Calculated properties

La2AgP2O [C2/m] | r2SCAN | vibrational free energy at 50 K: 35 meV per atom | vibrational free energy at 100 K: 31 meV per atom | vibrational free energy at 200 K: 13 meV per atom | vibrational free energy at 298 K: -16 meV per atom | vibrational free energy at 600 K: -146 meV per atom | vibrational free energy at 1000 K: -377 meV per atom
YAsSe [Pnma] | r2SCAN | centroid of the Y-projected phonon DOS: 144 cm-1 | centroid of the As-projected phonon DOS: 143 cm-1 | centroid of the Se-projected phonon DOS: 152 cm-1